Calculated properties

| crystal | system | theory | remark | DOS at the Fermi level in cation layer 1 [per eV per cation] | DOS at the Fermi level in cation layer 2 [per eV per cation] | DOS at the Fermi level in cation layer 3 [per eV per cation] | DOS at the Fermi level in cation layer 4 [per eV per cation] | DOS at the Fermi level in cation layer 5 [per eV per cation] | DOS at the Fermi level in cation layer 6 [per eV per cation] |
|---|---|---|---|---|---|---|---|---|---|
| a shorted capacitor of tetragonal (P4mm) PbTiO3 (001) between Cu(001) electrodes | 17 cation planes thick, ending in PbO, fcc Cu strained to fit the film, abrupt single-domain model, planes counted from the interface that the polarization points away from | r²SCAN+rVV10 | not checked against measurements; the electrode is strained by up to 8.7% | 0.057 | 0.021 | 0.0017 | 0.00080 | 3.4e-05 | 3.7e-05 |
| a shorted capacitor of polar (Pca21) Hf0.5Zr0.5O2 (001) between Pt(110) electrodes | 8 cation planes thick, ordered alloy, fcc Pt strained to fit the film, abrupt single-domain model, polarization counted from cubic fluorite, polarized from bottom to top, with one O moved from the film's outermost layer into the electrode at the top interface, one per 79 Å², neutral cell, planes counted from the interface that the polarization points away from | r²SCAN+rVV10 | not checked against measurements; the electrode is strained by up to 5.7%; an electrode reconstructed; the defect is spread over several sites | 0.035 | 0.0029 | 0.00016 | 1.3e-05 | 1.8e-05 | 0.00022 |
| (0001)-oriented wurtzite Al0.67Sc0.33N between shorted (111)-oriented platinum electrodes | 8 cation planes thick, ordered alloy with zigzag chains of the rarer cation, fcc Pt strained to fit the film, abrupt single-domain model, with 1/3 N removed and 1/3 O added for each outermost cation at its top interface, polarized toward the top interface, planes counted from the interface that the polarization points away from | r²SCAN+rVV10 | not checked against measurements | 0.021 | 0.0029 | 0.00033 | 7.1e-05 | 8.5e-05 | 0.00049 |
| zero-bias junction of w-GaN(0001) with Ti-terminated TiC(111) on both sides | thickness: 8 cation planes, electrodes: TiC (B1) strained to the film, model: abrupt single-domain, plane numbering: along P | r²SCAN+rVV10 | not checked against measurements | 0.010 | 0.00066 | 0.00012 | 2.7e-05 | 0.00013 | 0.00087 |